CF3C(O)CCO on Rh(100)
functional: rev-vdW-DF2
smallest bond length between C of the adsorbate and Rh of the surface: 1.99 Å
smallest bond length between O of the adsorbate and Rh of the surface: 2.13 Å
longest oxygen-carbon bond length in the adsorbate: 1.36 Å
maximum C-C bond length within the adsorbate: 1.53 Å
C-F bond length of the adsorbed species: 1.35 Å